Calculated properties

Calculations on MoRu11 (#25) (+2% uniaxial strain along [100]) with DFT-PBE yield an electronic DOS in a window of about ±0.4 eV centered on the Fermi energy of 0.874 states/eV per atom, an E_strained − E_unstrained of 7.198 meV per atom and an applied uniaxial stress (σ > 0 for tension) of 8.302 GPa.
With r²SCAN+SOC, we obtain for Mo5N8W3 (#6) an electronic DOS in a window of about ±0.4 eV centered on the Fermi energy of 0.355 states/eV per atom.